DFT results

Calculations on amorphous Al53Si47 oxynitride with 15% N with r2SCAN+rVV10 (remark: a learned potential made the glass) yield a mass density (ρ) of 2.817 g/cm^3, a Young's modulus of 130.946 GPa, an average coordination number of the cations of 4.247, an average bond length of 1.748 angstrom and a per-atom formation energy of -2.742 eV/atom. Calculations on a-Si0.71Na0.19Al0.1O1.665 with r2SCAN+rVV10 (remark: a learned potential made the glass) yield a mass density (ρ) of 2.269 g/cm^3, a Young's modulus of 56.330 GPa, an average coordination number of the cations of 4.186, an average bond length of 1.827 angstrom and a per-atom formation energy of -2.921 eV/atom. Calculations on a-Sb0.16Te0.57S0.27 with r2SCAN+rVV10 (remark: a learned potential made the glass) yield a mass density (ρ) of 5.098 g/cm^3, a Young's modulus of 19.818 GPa, an average CN of 2.287, an average bond length of 2.667 angstrom and a per-atom formation energy of 0.010 eV/atom. With r2SCAN+rVV10, we obtain for a-Ge0.26Si0.14Te0.6 (remark: a learned potential made the glass) a mass density (ρ) of 4.911 g/cm^3, a Young's modulus of 20.987 GPa, an average CN of 2.783, an average bond length of 2.623 angstrom and a per-atom formation energy of 0.040 eV/atom.